Simulation summary

With DFT-PBEsol, we obtain for perovskite KNbO3 ((111) film at -2% biaxial strain, space group R3m, pseudocubic axes a ≤ b ≤ c, single domain at 0 K and fixed strain) (remark: the same calculation in r2SCAN+rVV10 missed its lab check; the cell is polar, so this may be a frozen ferroelectric's response; r2SCAN+rVV10 missed a lab check of how strain shifts anatase's soft mode) an out-of-plane polarization change ΔP_⊥ under a field of 1 MV/cm applied in the softer sense of 4.16 μC/cm² and a stored energy density at an out-of-plane field of 1 MV/cm in the softer direction of 2.17 J/cm³.